DFT results

## B<sub>4</sub>Cr (space group Immm), +0.8% uniaxial strain along [100]
HSE06 results
remark: without LO-TO splitting
ω<sub>max</sub>(Γ): 996 cm-1

## Al<sub>3</sub>Cu<sub>4</sub>GaGe<sub>4</sub> (space group I4mm)
r2SCAN results
density: 6.177 g/cc
avg. NN distance r<sub>NN</sub>: 2.528 Å
lattice parameter a: 5.718 Å
unit cell dimension c: 11.44 Å
average of the 12 shortest interatomic distances from the Cu site: 2.673 Å

## CaRaSe<sub>2</sub> (space group R-3m)
HSE06 results
min. optical phonon freq. at Γ (imag. as negative): 79.73 cm-1

## Na<sub>6</sub>OS<sub>2</sub> (space group P-3m1)
SCAN+rVV10 results
electron effective mass m*: 0.30 m0

## AgBi<sub>2</sub>RbS<sub>4</sub> (space group C2)
DSH results
theoretical minimum direct band gap: 2.459 eV

## V5Pt (space group Cmmm)
PBEsol results
DOS near E<sub>F</sub> (about ±0.2 eV): 0.851 states/eV per atom

## As<sub>2</sub>Au<sub>2</sub>CaLa (space group P-3m1)
SevenNet-0 (machine-learned potential) results
remark: without LO-TO splitting
ω<sub>max</sub>(Γ): 152 cm-1

## CGe<sub>6</sub>Sn (space group Pm)
r2SCAN results
ΔH<sub>f</sub>: 0.34 eV/atom

## Ba<sub>2</sub>Cu<sub>3</sub> (space group R-3m)
r2SCAN results
remark: doubtful
ab-plane electron-phonon resistivity at room temperature: 36.36 μΩ-cm

## BaLa2Se3 (space group P-3m1)
PBEsol results
min. optical phonon freq. at Γ (imag. as negative): 75.79 cm-1

## GeHf<sub>2</sub>N (space group P6<sub>3</sub>/mmc)
PBEsol results
volume: 14.9 Å³ per atom

## O<sub>4</sub>S<sub>3</sub>Sc<sub>4</sub> (space group Amm2)
optB86b-vdW results
remark: doubtful: it includes the strain energy of another functional's geometry
ΔH<sub>f</sub>: -2.96 eV/atom

## GaInO<sub>4</sub>Zn (space group R3m), -1% biaxial strain in the (10-10) plane
HSE06 results
theoretical minimum direct band gap: 2.994 eV
experimental value: unstrained GaInO4Zn (R-3m): band gap 3.5 eV (single crystal)

## LiSTl (space group P3m1)
PBEsol results
min. optical phonon freq. at Γ (imag. as negative): 108.8 cm-1
average high-frequency dielectric constant: 7.495
directionally averaged long-wavelength refractive index: 2.738
birefringence Δn (n<sub>e</sub> − n<sub>o</sub>): 0.141

## fcc Cu, +5.4% shear strain between [001] and [110]
GFN1-xTB (tight binding) results
E<sub>strain</sub>: 4.051 meV per atom
shear stress σ<sub>s</sub>: 1.606 GPa

## CuTi<sub>4</sub> (space group I4/m)
r2SCAN results
density: 5.297 g/cc
avg. NN distance r<sub>NN</sub>: 2.656 Å
lattice parameter a: 7.298 Å
unit cell dimension c: 3.002 Å
average of the 8 shortest interatomic distances from the Cu site: 2.656 Å